DFT results

| Crystal | Symmetry | Functional | Result |
|---|---|---|---|
| MgSiAsP | I212121, orthorhombic | r2SCAN meta-GGA | phosphorus 3p band centre (filled states only, valence band top at zero) -2.48 eV |
| AgCeCl5 | C2/c, monoclinic | r²SCAN+rVV10 | chlorine 3p band centre (filled states only, valence band top at zero) -2.18 eV |
| YAg2RbCl6 | R3, rhombohedral | r²SCAN+rVV10 | chlorine 3p band centre (filled states only, valence band top at zero) -2.89 eV |
| PaNiLiS3 | P21/m, monoclinic | r2SCAN meta-GGA | sulfur 3p band centre (filled states only, valence band top at zero) -4.09 eV |
| ZrTeS2 | P21/m, monoclinic | r²SCAN+rVV10 | sulfur 3p band centre (filled states only, valence band top at zero) -3.53 eV |
| UPt3K2S6 | Fmmm, orthorhombic | r2SCAN meta-GGA | uranium 5f band centre (filled states only, valence band top at zero) -0.85 eV; occupation n_3p per S atom 4.6; sulfur 3p band centre (filled states only, valence band top at zero) -3.66 eV |
| NbHgCs2Cl6 | C2/m, monoclinic | r²SCAN+rVV10 | chlorine 3p band centre (filled states only, valence band top at zero) -3.87 eV |
| PaCsAs2 | R-3m, rhombohedral | r²SCAN+rVV10 | arsenic 4s band centre (filled states only, valence band top at zero) -9.21 eV; occupation n_4p per As atom 3.7; arsenic 4p band centre (filled states only, valence band top at zero) -1.20 eV |